DFT results

monoclinic RhAs2 (P21/c, no. 14), temperature: 300, grain: 20, mass of: As, mass: 28.1
functional: Boltzmann equation in the hybrid HSE06, with As's mass set to 28.1
share of the lattice thermal conductivity that is tunnelling between modes at 300 K by the Boltzmann equation in HSE06, with one element's mass changed: 0.23 %
share of the heat-carrying phonons' scattering that is by four-phonon collisions at 300 K by the Boltzmann equation in HSE06, with one element's mass changed: 1.7 %
free path beyond which half of the heat is carried at 300 K by the Boltzmann equation in HSE06, with one element's mass changed: 222.3 nm
lattice thermal conductivity along a at 300 K by the Boltzmann equation in HSE06, with one element's mass changed: 40.54 W/(m K)
lattice thermal conductivity along b at 300 K by the Boltzmann equation in HSE06, with one element's mass changed: 49.13 W/(m K)
lattice thermal conductivity along c at 300 K by the Boltzmann equation in HSE06, with one element's mass changed: 44.76 W/(m K)